SevenNet-0 (machine-learned potential) gives V_Ge^0 in TiGeO4 (space group I4_1md) (48 atoms per supercell, pure elements as reference) a defect formation energy of 9.46 eV.
HISS predicts that the Zr4InC2S (11-20) surface (space group P-6m2) (5.0 Å thick layer) has a density of electronic states g(E) within roughly 0.2 eV on either side of the Fermi level of 0.496 states/eV per atom.